Crystal	Space group	System	Functional	Remark	Result
orthorhombic Ca2 Ge3 Zn5	Ibam, No. 72	-	DFT (r2SCAN)	-	absorption cross section per particle volume (C_abs/V) for a small sphere immersed in water, 400 to 700 nm 11 μm²/μm³; absorption cross section per particle volume (C_abs/V) for a small sphere immersed in water, 700 to 1350 nm 5.2 μm²/μm³
orthorhombic Cl6 Fe1 Mn1 Rb2	Immm, No. 71	-	r2SCAN+U+rVV10	-	electric field gradient Vzz at Rb -0.26 ×10²¹ V/m²; Rb quadrupolar asymmetry parameter ηQ 0.34; modulus of the rubidium nuclear quadrupole coupling e²Qq/h 0.831 MHz; highest nuclear quadrupole resonance frequency of rubidium 0.423 MHz; electric field gradient Vzz at Mn -0.68 ×10²¹ V/m²; Mn quadrupolar asymmetry parameter ηQ 0.07
monoclinic Al1 Mo4 V1	C2/m, No. 12	-	DFT (r2SCAN)	-	calculated band gap 0.00 eV
tetragonal Ag4 Bi3 In1 Sr2	P-4m2, No. 115	-	r2SCAN+rVV10	-	average partial charge on strontium by Bader partitioning 1.43 e; average partial charge on silver by Bader partitioning -0.35 e; average partial charge on indium by Bader partitioning 0.06 e; average partial charge on bismuth by Bader partitioning -0.51 e
Tl2Cu(CO3)2	P21/c	-	r2SCAN+U	-	antiferromagnetic transition temperature 1.6 K; mean-field ordering temperature 17 K; TCW -13 K; magnon band width 5.9 meV; maximum magnon velocity v_max 2.0 km s⁻¹
Rb3DyTm2Te6	C2/m	-	hybrid DFT (HSE06)	4f levels left out	calculated smallest valence-to-conduction band separation at the same k-point 2.68 eV
monoclinic Ni1 Y2 Zn1	P21/m, No. 11	-	DFT (r2SCAN)	-	elastic constant C11 89.7 GPa; elastic constant C12 64.4 GPa; elastic constant C13 56.4 GPa; elastic constant C22 101 GPa; elastic constant C23 58.2 GPa; elastic constant C33 69.2 GPa
rhombohedral Na3 O8 Pt1 Sc3	R-3m, No. 166	-	DFT (r2SCAN)	-	average partial charge on sodium by Bader partitioning 0.87 e; average partial charge on platinum by Bader partitioning 1.44 e; average partial charge on scandium by Bader partitioning 2.07 e; average partial charge on oxygen by Bader partitioning -1.28 e
RbCeAlS4	P21/m	-	r2SCAN+rVV10	-	heat of formation -1.70 eV per atom
KAmO4	C2/c	-	DFT (r2SCAN)	-	conduction-band density-of-states effective mass 6.2 m_0; NC (300 K) 3.8e+20 cm⁻³; energy distance to the next-lowest conduction band with the same spin orientation 0.21 eV; hole eff. mass 4.9 m_0; density-of-states mass md* for holes 12 m_0; valence band effective density of states Nv at 300 K 1e+21 cm⁻³
orthorhombic As1 Li1 Rb2 S4	Fddd, No. 70	-	r2SCAN+rVV10	-	mean atomic volume 27.9 Å3/atom
La6Ir3Pt	P21/m	193Ir Mössbauer spectrum	DFT (r2SCAN)	-	⟨δ⟩ relative to Ir metal 3.51 mm/s